We ran Stillinger-Weber (force field) on Hg5SeTe4 (R3m, #160) (remark: without LO-TO splitting) and found that its highest phonon wavenumber at q = 0 (without LO–TO splitting) is 201 cm^-1. When Si5C3 (I-42m, #121) (uniaxial strain ε = +1.5% along [001]) is calculated with SevenNet-l3i5 (machine-learned potential), the strain energy is 1.279 meV/atom and the longitudinal stress in uniaxial tension (+) or compression (−) is 2.177 GPa. When CaPb3Ga4O10 (P1, #1) is calculated with GW (G₀W₀@r²SCAN), the calculated electronic band gap is 2.9 eV. We ran AM05 on Rh2FeAl (P4/mmm, #123) (remark: doubtful: it includes the strain energy of another functional's geometry) and found that its formation enthalpy is -0.5 eV per atom. We ran HSE06 on Si13C (I-4m2) (on the lattice of Ge13C) and found that its calculated direct gap E_g,dir is 0.614 eV. We ran PBEsol on CsYIn2Br6 (R3, #146) and found that its bulk elastic modulus is 13 GPa. We ran HSE06 on C11b Cr2Al (uniaxial strain ε = +2% along [100]) and found that its density of electronic states g(E) within roughly 0.2 eV on either side of the Fermi level is 0.468 states/eV per atom, its mean Fermi velocity ⟨v_F⟩ is 4.863 10⁵ m/s, its strain energy is 5.494 meV/atom and its longitudinal stress in uniaxial tension (+) or compression (−) is 6.762 GPa. We ran PBEsol on RhAg2Ga (P4/mmm, #123) (remark: without LO-TO splitting) and found that its highest phonon wavenumber at q = 0 (without LO–TO splitting) is 221 cm^-1.